Simulation summary

Q: What does DFT-r2SCAN give for AlP (space group R3m)?
A: The net spin moment is 0.0 μB per atom.

Task: estimate the r2SCAN+rVV10 result for NaInS2 (space group P2, #3).
Answer: heat of formation -1.1 eV per atom

Task: estimate the DFT-r2SCAN result for BaMnCuP2 (space group Cmme, #67).
Answer: heat of formation -0.8 eV per atom

Task: estimate the DFT-r2SCAN result for CaNbO3 (space group P-1, #2).
Answer: average volume per atom 13 Å³/atom

Task: estimate the DFT-r2SCAN result for Ag3F8 (space group P2_1/c, #14).
Answer: heat of formation -1.2 eV per atom

Q: What does DFT-r2SCAN give for Zr6FeAl2 (space group P-62m) (no spin)?
A: The heat of formation is -0.3 eV per atom.

Task: estimate the DFT-r2SCAN result for Ni2MnTeO6 (space group R3, #146).
Answer: net spin moment 0.5 μB per atom

Task: estimate the DFT-r2SCAN result for barite-type barium manganate.
Answer: density 4.67 g/cc and formation energy with respect to competing phases -19 meV atom⁻¹
As measured, it has a density of 4.85 g/cm³.

Q: What does DFT-PBEsol give for LuPaRh2 (space group P2_1/c, #14)?
A: The density is 12.91 g/cc and the electronic density of states at the Fermi level N(EF) is 0.81 per eV per atom.

Task: estimate the r2SCAN+rVV10 result for cubic rubidium germanium bromide.
Answer: density 4.07 g/cc, formation energy with respect to competing phases 26 meV atom⁻¹ and atomization energy per atom 3.03 eV per atom

Task: estimate the DFT-HSE06 result for RbBiHgF6 (space group P-6).
Answer: theoretical minimum vertical gap between the valence and conduction bands 4.94 eV

Task: estimate the DFT-PBE result for tetragonal antiperovskite Mn3GeN.
Answer: net spin moment 0.3 μB per atom
When it is measured, the saturation moment per atom is 0.158 μB (T4 tetragonal, approximate, extrapolated to 0 K and infinite field).